rhombohedral ordered CaSe₀.₅Te₀.₅ (R3m)
functional: PET-OMat-S+D3(BJ) (machine-learned potential)
volume: 38 Å³/atom

rhombohedral ordered Ga₀.₂Al₀.₈As₀.₈Sb₀.₂ (R3m)
functional: B3LYP
calculated band gap: 1.7 eV

fcc Ir (Fm-3m)
functional: PBE
bulk modulus: 351 GPa
lab value: bulk modulus 371 GPa (polycrystal, 298 K)

zinc-blende InP (F-43m), (110) surface, 16.7 Å film
functional: PET-OMAD-S (machine-learned potential)
surface energy: 0.7 J/m2
lab value: surface energy 0.86 J/m² (single crystal, (110) face, indentation bend fracture)